Computed values

With r²SCAN with independent particles and HSE06's gap, we obtain for Ba2CuScO4 in P4/mmm (gap: HSE06, wavelength: 589, thickness: 500) a variation of the optical absorption onset with polarisation of 0.67 eV, a linear absorption coefficient at a wavelength of 589 nm of 0.00 per μm, a photovoltaic efficiency limit for an absorber thickness of 500 nm of 0.9 %, an ε_∞ (IPA) of 4.12 and an Abbe value of 20.7.
Calculations on HgZn2S3 in Fdd2, #43 with r²SCAN+rVV10 yield a density ρ of 5.59 g/cm³, an E_compound − E_competing phases of 22 meV per atom and an energy of cohesion of 2.93 eV atom⁻¹.
Calculations on Mg2GaSbN4 in Pmn21 with a fit to the RPA's screening (on r²SCAN's bands) yield a screening parameter μ of 1.34 Å⁻¹.
Calculations on Ba2Ag2Se3 in C2/m with r²SCAN+rVV10 yield a modulus of rigidity of 21 GPa and a Young's modulus of 54 GPa.
Calculations on Li3FeV4O12 in P1, #1 (temperature: 300) with Boltzmann equation in the hybrid HSE06 (remark: without scattering by spins) yield an average lattice thermal conductivity at 300 K from the Boltzmann transport equation (HSE06) of 2.06 W m⁻¹ K⁻¹, a smallest principal value of the HSE06 BTE lattice thermal conductivity tensor at 300 K of 1.61 W m⁻¹ K⁻¹ and a κ_ph anisotropy ratio (max/min, 300 K, HSE06-BTE) of 1.57.
Calculations on Ca3BiO6 in R-3, #148 with r²SCAN yield a bulk modulus K of 97 GPa.
With r²SCAN+rVV10, we obtain for MgSb2Se4 in C2/m, #12 a bulk modulus K of 28 GPa.
Calculations on LiMg3Zn(100) in Cmcm, #63 with r²SCAN yield a work function φ of 3.9 eV.
Calculations on CdInSbTe in I2_12_12_1, #24 with r²SCAN+rVV10 yield a ΔH_f of -0.3 eV atom⁻¹.
With r²SCAN, we obtain for MnPd4 in Cmmm, #65 a ΔH_f of -0.3 eV atom⁻¹.
Calculations on Cu3TaTe3S in R3m, #160 with r²SCAN+rVV10 yield a net magnetization of 0.0 μB per atom.
With r²SCAN, we obtain for Cu2HgO4 in P2_1/c, #14 a ΔH_f of -0.5 eV atom⁻¹.
Calculations on RaGe6N8 in Imm2, #44 with r²SCAN yield a V/N of 14 Å3/atom.
With linear response in PBEsol, with spin-orbit coupling, we obtain for Sr3Ir4Ga4 in I-43m, #217 an electron-phonon coupling strength (SOC included) of 0.52.
With r²SCAN, we obtain for Pt3Bi2Se2 in I213 a net magnetization of 0.0 μB per atom.
With r²SCAN, we obtain for Mn3Fe3(PO4)4(02-1) in P-1, #2 a surface energy of 0.6 J m⁻².
Calculations on InAsO3 in Pnma, #62 with HSEsol yield a ΔH_f of -1.4 eV atom⁻¹.
With r²SCAN, we obtain for thiospinel CuTi2S4 in Fd-3m a density ρ of 3.84 g/cm³, an E_compound − E_competing phases of -25 meV per atom, an energy of cohesion of 4.94 eV atom⁻¹ and an electronic density of states at the Fermi level N(E_F) of 0.46 per eV per atom.
Calculations on Sr2Zr7O16 in R-3 with r²SCAN yield a lattice thermal conductivity along the most conductive direction at 300 K (BTE, r2SCAN) of 6.72 W m⁻¹ K⁻¹.
With r²SCAN, we obtain for NaNi2O3 in P-3m1, #164 (remark: the magnetic order is undecided) a maximum local moment m_max of 1.29 Bohr magnetons, a saturation magnetization of 0.61 T, a Fermi-level spin polarization magnitude of 100 % and a FM stabilisation energy against the most favourable competing order of 0.0 meV per magnetic atom.
Calculations on ilmenite magnesium titanate (temperature: 300) with Boltzmann equation in the hybrid HSE06 yield an average lattice thermal conductivity at 300 K from the Boltzmann transport equation (HSE06) of 11.13 W m⁻¹ K⁻¹, a smallest principal value of the HSE06 BTE lattice thermal conductivity tensor at 300 K of 10.48 W m⁻¹ K⁻¹, a κ_ph anisotropy ratio (max/min, 300 K, HSE06-BTE) of 1.09, a mean relative phonon linewidth at 300 K (BTE, HSE06) of 1.92 % and a HSE06 BTE fraction of phonon thermal conductivity arising from intermode tunneling at 300 K of 5.21 %. In the lab, it shows a thermal conductivity of 6.7 W/(m K) (ceramic, 298 K, 1.7% porosity).
With PBEsol, we obtain for CaZnAl3 in I4mm, #107 a ρ(300 K) of 10 uOhm cm.
Calculations on CaSnO3 in R-3 with r²SCAN with the gap of HSE06, with independent particles yield a largest principal value of the long-wavelength refractive index n_∞ of 1.85 and an E_0 (Wemple-DiDomenico model) of 10.6 eV.
Calculations on the (11-3) surface of Pr2Dy3Si4 in P21/c with r²SCAN yield a work function φ of 3.2 eV.